When Ga<sub>2</sub>AlN<sub>3</sub> (Cmc2<sub>1</sub>, orthorhombic) is calculated with TASK, the theoretical excess of the least direct gap over the band gap in TASK is 0.00 eV.
We ran r2SCAN on MnGa2 (P-1) and found that its energy of formation is -0.10 eV/atom.
When Pd2RhTe2 (Ibam) is calculated with r2SCAN+rVV10, the volume is 19.2 Å³/atom.
When W<sub>2</sub>Si (I4/mcm, tetragonal) (spin-orbit: if heavy) is calculated with Eliashberg theory (on r2SCAN's linear response, with PBEsol's spin-orbit correction), the coherence length without defects in r2SCAN, with any correction for spin-orbit coupling is 164 nm, the spread of the superconducting gap over the Fermi surface in r2SCAN, with any correction for spin-orbit coupling is 41 % and the product of λ and the phonons' mean square energy in r2SCAN, with any correction for spin-orbit coupling is 274 meV².
We ran r2SCAN+rVV10 on MgAs2 (C2/m) and found that its bulk modulus is 41 GPa.
When ZnMnSnO<sub>4</sub> (P4<sub>1</sub>22, tetragonal) is calculated with r2SCAN, the share of the positive part of the expansion at 300 K that modes with a negative Grüneisen parameter cancel, by r2SCAN is 5 %, the mean linear thermal expansion at 300 K in the full quasi-harmonic approximation by r2SCAN is 7.3 10⁻⁶/K and the thermoelastic relaxation strength at 300 K by r2SCAN is 7.48 parts per thousand.
When Ho2Pt (Pnma) is calculated with r2SCAN, the volume is 24.3 Å³/atom.
We ran Boltzmann equation in r2SCAN on Zn2GeSiN4 (Pmn21) and found that its share of the lattice thermal conductivity that is tunnelling between modes at 300 K by the Boltzmann equation in r2SCAN is 0.31 %, its ratio of the best direction's lattice thermal conductivity to the worst's at 300 K by the Boltzmann equation in r2SCAN is 1.26, its lattice thermal conductivity in its worst direction at 300 K by the Boltzmann equation in r2SCAN is 50.30 W/(m K), its mean width of the phonons, as a share of their frequency, at 300 K by the Boltzmann equation in r2SCAN is 0.58 % and its mean lattice thermal conductivity in r2SCAN at 300 K is 58.5 W/(m K).